Computed values

Calculations on polar orthorhombic (Pca21) ZrO2 with Er on 18.8% of the cation sites and compensating vacancies on 4.69% of the O sites (stress-free, one quasi-random Zr26Er6O61 cell) with HSE06 (remark: the polar phase is strongly distorted; a more distorted form of the stress-free polar phase is lower; linear only in small fields) yield an average low-frequency dielectric constant at constant strain of 27.4, an εaa(0) at fixed strain, a being the long axis of 22.2, an εb at fixed strain (static) of 26.1 and a static k value along the polar c axis at fixed strain of 33.9.
With RPBE, we obtain for the fcc Cu(111)/Cu(111) interface with 7.5 × 10¹⁴ B atoms/cm² between the two sides (sequence from the lowest layer up, close-packed rows parallel, top and bottom leads aligned) (remark: the same calculation in r2SCAN missed its lab check; an idealized interface; the parted faces rebuild) a separation energy per unit area at the weakest plane of 1.92 J/m².
Calculations on the transition state of the gas-phase reaction Zr(N(CH3)2)4 + cyclo[NHSiH2NHSiH2] → Zr(cyclo[NSiH2NHSiH2])(N(CH3)2)3 + HN(CH3)2 (singlet path; second reactant: a molecular model of a silazane ring of two Si; surface modeled: silicon nitride) with ωB97X-D3(BJ) yield a modulus of the imaginary frequency ω‡ of 1132 cm^-1 and a q_Hirshfeld (first reactant fragment) of 0.12 e.
With PBEsol on r²SCAN+rVV10 geometries, we obtain for a free-standing Hf0.5Zr0.5O2 slab (parent phase: tetragonal P42/nmc, orientation: (101), cation layers: 5) (Miller indices referred to a 3.6 × 3.6 × 5.2 Å cell, alternating Hf and Zr planes, 3 HCl adsorbed per 45 Å² cell on each surface) (remark: not checked against measurements; it may have no barrier to the lower form; only metastable) a surface formation energy (mean of both faces, relative to the crystal and free HCl at 0 K) of -0.15 J/m², an E_form from bulk monoclinic P21/c and free molecular HCl at 0 K of 65.0 meV per cation and an integral adsorption energy per HCl, starting from the uncovered film (negative for exothermic uptake) of -1.280 eV.
With r²SCAN+rVV10//rev-vdW-DF2, we obtain for N2H4* → NH2NH* + H* on EtCp-precovered Ru(0001) (1.9 EtCp/nm²) (slab cell with a surface area of 1.59 nm²) (remark: not checked against measurements) an energy of reaction with all species adsorbed separately of -1.01 eV.
Calculations on an O atom (of a hydroxyl; neighbours In at 2.20 Å (which has 5 O), In at 2.23 Å (6 O), In at 2.25 Å (6 O); H at 1.012 Å; 1.01 Å from the defect) at an O vacancy holding two H (charge +2; as one H on metal and a hydroxyl; the missing O was bonded to 4 In; nearest metals In at 2.1 Å, In at 2.2 Å, In at 2.3 Å, In at 2.6 Å and In at 3.6 Å) in a-In-Ga-O (cation ratio In:Ga = 2:1) with r²SCAN ΔSCF (remark: a learned potential made the glass; without the cell's charged background, about 0.2 eV higher per unit of positive charge) yield an O 1s core-level binding energy shift relative to the O average in the defect-free film of 1.40 eV.
Calculations on the reaction SiH3Cl(g) → SiH3* + Cl* (dissociative adsorption) at two bonded surface atoms (bare Si and bare Si) on otherwise H-covered Si(110) (1.25 nm² cell) with r²SCAN+rVV10 (remark: not checked against measurements) yield an adsorption energy before reaction (negative if bound) of -0.40 eV and a product energy referenced to the separated reactants of -2.41 eV.
Calculations on slip by [001] on (110) in IrAl (space group Pm-3m) (under 2% tensile biaxial strain in the plane) with RPBE on r²SCAN geometries (remark: not checked against measurements) yield an unstable stacking fault energy γ_usf with relaxation only normal to the slip plane of 1665 mJ/m².
With optB86b-vdW, we obtain for MoSe2 (4 layers, stacking order AbA BcB CaC AcA) (bottom-up stacking notation, uppercase anions) (remark: not checked against measurements) an avg. ESP at layer 2 atoms minus avg. ESP at layer 1 atoms (bottom-up numbering) of -42.2 mV, an avg. ESP at layer 3 atoms minus avg. ESP at layer 2 atoms (bottom-up numbering) of -51.7 mV and an avg. ESP at layer 4 atoms minus avg. ESP at layer 3 atoms (bottom-up numbering) of -10.6 mV.
With HSE06 on r²SCAN+rVV10 geometries, we obtain for Si-doped monoclinic Hf0.5Zr0.5O2 (P21/c) with 6.25% of cation sites substituted (on a (111) polar-phase template at +3% epitaxial strain, in its own energetically favored orientation, one Hf15Zr15Si2O64 quasirandom configuration) (remark: not checked against measurements) a calculated band gap Eg (counting any defect levels) of 5.43 eV.
With r²SCAN+rVV10//rev-vdW-DF2, we obtain for adsorbed SiH3SiH2 on Si-terminated NbSi2(10-12) (remark: the same calculation in rev-vdW-DF2 missed its lab check; some starts fell apart, so it may be short-lived) an energy of formation from SiH4(g) and H2(g) of -1.53 eV.
With rev-vdW-DF2//r²SCAN+rVV10, we obtain for the reaction O-AlEt2* → O-Al(CH2CH2)* + C2H6 (hydrogen transfer between ligands; following O-H* + AlEt3 → O-AlEt2* + C2H6; the grafted Al is bonded to one O and one OH of the surface) on α-cristobalite SiO2(101) terminated by 4.9 non-geminal single silanol groups per nm² (in-plane supercell area 1.63 nm²) (remark: not checked against measurements) an energy of reaction to the separated products of 1.77 eV, a reaction energy to the adsorbed products, before desorption of 1.54 eV and a desorption energy of the gaseous product of 0.23 eV.
With rev-vdW-DF2//r²SCAN+rVV10, we obtain for ZnEt2 adsorbed on diamond(100)-(2×1), with one H on each dimer atom (molecular adsorption, coverage 0.99 nm⁻²) (remark: not checked against measurements) a binding energy to the surface (negative if bound) of -0.42 eV.
With CCSD(T)//ωB97X-D3(BJ), we obtain for gaseous Co(CO)3 (name: tricarbonylcobalt) (remark: not checked against measurements; a large triples correction; spin-contaminated) an EA_vert of 1.80 eV, an adiabatic electron affinity (AEA) of 2.22 eV and a vertical electron detachment energy of the anion of 2.51 eV.
With r²SCAN+rVV10, we obtain for a shorted MFM capacitor with a Pca21 Hf0.5Zr0.5O2(001) ferroelectric layer and SrVO3(001) electrodes (SrO termination) (8 cation planes thick, ordered alloy, cubic perovskite SrVO3 strained to fit the film, abrupt single-domain model, polarization counted from cubic fluorite, at the interface that the polarization points toward) (remark: not checked against measurements; the electrode is strained by up to 6.8%) a film–electrode spacing, measured from the outermost cations to the first electrode plane of 2.31 Å, a rumpling of the electrode's first atomic plane of 0.59 Å, a net Bader charge on the half of the electrode adjacent to the interface of -1.42 e/nm², an average Bader charge per O atom in the film's outermost O layer of -1.34 e and a signed distance from the film's outermost cation plane to its outermost oxygen atom (outward positive) of 0.25 Å.
Calculations on the gas-phase reaction SnMe3(NHtBu) → SnMe3 + NHtBu with CCSD(T)//PBE0-D3(BJ) (remark: not checked against measurements) yield a bond-breaking enthalpy at 298 K of 305.4 kJ mol⁻¹.